Simulation summary

bare monoclinic-phase HfO2 (-111) substrate, C atom (bonded to H, 2 C and Ru; one of 7 alike) of intact adsorbed Ru(EtCp)2, coverage 0.76 per nm² / r²SCAN ΔSCF on r²SCAN+rVV10 geometries (remark: its lab check passed, but had no case like this) / EB(C 1s) (adsorbate-free surface E_vac = 0, calibrated to one experimental line): 290.02 eV
SiO2 (amorphous, Si-CH3 coverage 4.1 nm⁻²), C atom (in a molecule with no bond to the surface; bonded to 2 H, C and Si) of intact adsorbed Si(nPr)(OMe)3, coverage 0.69 per nm² / HSE06 ΔSCF on r²SCAN+rVV10 geometries (remark: its lab check passed, but had no case like this; one small patch, and a learned potential made the glass) / EB(C 1s) (adsorbate-free surface E_vac = 0, calibrated to one experimental line): 289.09 eV
clean Ru(0001) surface, C atom (in C6H13S; bonded to 2 H, C and S) of reacted HexSH (split into C6H13S (on Ru) and H (on Ru)), coverage 0.99 per nm² / PBEsol ΔSCF on r²SCAN+rVV10 geometries (remark: its lab check passed, but had no case like this; other products may be lower) / Fermi-referenced C 1s XPS binding energy calibrated to a single measured peak: 284.89 eV
pristine p(2×2)-reconstructed Si(100) with buckled dimers, C atom (in C4H10Ga; bonded to 3 H and C; one of 2 alike) of reacted GaEt3 (split into C4H10Ga (on Si) and C2H5 (on Si)), coverage 0.85 per nm² / r²SCAN ΔSCF on r²SCAN+rVV10 geometries (remark: its lab check passed, but had no case like this; other products may be lower) / EB(C 1s) (adsorbate-free surface E_vac = 0, calibrated to one experimental line): 289.49 eV
clean NiSi(010) (Pnma setting, b the shortest axis), C atom (bonded to O and Mo; one of 4 alike) of intact adsorbed Mo(CO)6, coverage 0.89 per nm² / RPBE ΔSCF on r²SCAN+rVV10 geometries (remark: its lab check passed, but had no case like this; the thin slab distorts; the surface is metastable, as it has a lower form; at best metastable, as a reacted form is lower; a bond of the surface opens) / Fermi-referenced C 1s XPS binding energy calibrated to a single measured peak: 285.96 eV
bare amorphous InGaZnO4 substrate, C atom (bonded to 3 H and N; one of 2 alike) of intact adsorbed SiMe3(NMe2), coverage 0.86 per nm² / r²SCAN ΔSCF on r²SCAN+rVV10 geometries (remark: its lab check passed, but had no case like this; one small patch, and a learned potential made the glass) / EB(C 1s) (adsorbate-free surface E_vac = 0, calibrated to one experimental line): 291.55 eV
amorphous Al2O3 with 7.2 OH groups/nm², C atom (bonded to 3 H and O) of intact adsorbed MeOH, coverage 0.90 per nm² / PBEsol ΔSCF on r²SCAN+rVV10 geometries (remark: one small patch, and a learned potential made the glass; the surface is metastable, as it has a lower form) / EB(C 1s) (adsorbate-free surface E_vac = 0, calibrated to one experimental line): 292.38 eV
clean AlN(10-10) surface, C atom (bonded to 3 H and Al; one of 2 alike) of intact adsorbed AlMe3, coverage 1.08 per nm² / PBEsol ΔSCF on r²SCAN+rVV10 geometries (remark: its lab check passed, but had no case like this; at best metastable, as a reacted form is lower) / EB(C 1s) (adsorbate-free surface E_vac = 0, calibrated to one experimental line): 288.00 eV
Ir(111), with a quarter layer of O in fcc hollows (2×2), C atom (bonded to O and 2 C, and to O of the surface) of intact adsorbed acetylacetone (enol), coverage 0.98 per nm² / r²SCAN ΔSCF on r²SCAN+rVV10 geometries (remark: its lab check passed, but had no case like this; a bond of the surface opens) / Fermi-referenced C 1s XPS binding energy calibrated to a single measured peak: 286.64 eV
clean Mo(110) surface, C atom (in CO; bonded to O, and to 3 Mo of the surface) of reacted COS (split into CO (on Mo) and S (on Mo)), coverage 0.89 per nm² / RPBE ΔSCF on r²SCAN+rVV10 geometries (remark: its lab check passed, but had no case like this; other products may be lower) / Fermi-referenced C 1s XPS binding energy calibrated to a single measured peak: 284.70 eV
bare C54-TiSi2(001), C atom (bonded to 3 H and Si, and to Ti of the surface; one of 2 alike) of intact adsorbed SiMe3(NHSiMe3), coverage 0.64 per nm² / PBEsol ΔSCF on r²SCAN+rVV10 geometries (remark: its lab check passed, but had no case like this; the thin slab distorts; the surface is metastable, as it has a lower form; a bond of the surface opens) / Fermi-referenced C 1s XPS binding energy calibrated to a single measured peak: 284.63 eV
clean Cu(111) surface, C atom (bonded to 3 H and O; one of 3 alike) of intact adsorbed Si(nPr)(OMe)3, coverage 0.67 per nm² / PBEsol ΔSCF on r²SCAN+rVV10 geometries (remark: its lab check passed, but had no case like this) / Fermi-referenced C 1s XPS binding energy calibrated to a single measured peak: 286.38 eV
bare W(110), C atom (bonded to 2 H, O and C) of intact adsorbed BuOH, coverage 0.88 per nm² / PBEsol ΔSCF on r²SCAN+rVV10 geometries (remark: its lab check passed, but had no case like this) / Fermi-referenced C 1s XPS binding energy calibrated to a single measured peak: 286.60 eV
clean RuAl(110) surface, C atom (in CH3In; bonded to 3 H and In) of reacted InMe3 (split into CH3In (on Al and Ru) and 2 × CH3 (on Al and Ru)), coverage 1.00 per nm² / RPBE ΔSCF on r²SCAN+rVV10 geometries (remark: its lab check passed, but had no case like this; other products may be lower; a charge-transfer final state, so the main line may lie higher) / Fermi-referenced C 1s XPS binding energy calibrated to a single measured peak: 283.82 eV
β-Si3N4(0001) (6.0 NH2/nm², 6.0 NH/nm²), C atom (in a molecule with no bond to the surface; bonded to 3 H and C) of intact adsorbed acetic acid, coverage 0.67 per nm² / PBEsol ΔSCF on r²SCAN+rVV10 geometries (remark: its lab check passed, but had no case like this) / EB(C 1s) (adsorbate-free surface E_vac = 0, calibrated to one experimental line): 289.63 eV
gaseous (cyclopentadienyl)indium (InCp), C atom (bonded to H, 2 C and In; one of 5 alike), isolated molecule / HSE06 ΔSCF on r²SCAN+rVV10 geometries (remark: its lab check passed, but lacked some of these elements) / C 1s core ionization energy (vacuum-level reference, calibrated using one measured peak): 289.88 eV / C 1s BE shift from C with 4 bonded H neighbors in CH4 vapor: -0.96 eV